Simulation summary

Ba2RhCu2 in R-3m, rhombohedral | DFT (PBEsol) | lowest optical phonon at the zone centre (negative if imaginary): 25.32 cm⁻¹
GaB2P2Sb in P3m1 | HISS | calculated smallest direct gap: 1.660 eV | hole mass (harmonic mean over directions): 0.242 m_e | shear modulus (Hill average): 96.28 GPa | Young's modulus (Hill average): 228.0 GPa | elastic constant C11: 249.2 GPa | elastic constant C12: 54.41 GPa